First-principles data

With DD-PBE0 on HSE06 geometries, we obtain for a defect pair of chlorine replacing carbon and beryllium replacing silicon (Cl_C–Be_Si) in 4H-CSi (4H polytype, charge 0, spin 1/2, on the hexagonal site of C and the quasi-cubic site of Si, about C1 symmetry, nucleus: Cl with 3 Si at 2.21 to 2.50 Å and 1 Be at 2.23 Å, part of the defect, 2.5 Å from the atom with the most spin) (remark: the sign means little, as η is near 1) a quadrupole coupling eQVzz/h of ³⁵Cl of 17.1 MHz.
Calculations on a defect pair of fluorine replacing oxygen and chlorine replacing oxygen (F_O–Cl_O) in monoclinic O2Zr (charge -1, spin 1/2, on the O site with 3 Zr at a mean 2.09 Å and the O site with 3 Zr at a mean 2.09 Å, about C1 symmetry, nucleus: Cl with 4 Zr at 2.41 to 3.04 Å, 1 F at 2.64 Å and 3 O at 2.64 to 2.76 Å, part of the defect, 2.49 Å from the atom with the most spin) with HSE06 (remark: this charge is never the stable one) yield a quadrupole coupling eQVzz/h of ³⁵Cl of 8.21 MHz, a field-gradient asymmetry η of 0.63, a net spin on the atom (in its Voronoi cell) of 0.013 electrons, a net p spin on the atom (in its PAW sphere) of -0.002 electrons and a net d spin on the atom (in its PAW sphere) of 0.004 electrons.